Computed values

At the r2SCAN+D3(BJ) level, Hf2ZrTaSe8 (space group P2/m) (-1% uniaxial strain along [010]) (remark: doubtful) shows a density of states within about 0.4 eV of the Fermi level of 0.237 states/eV per atom.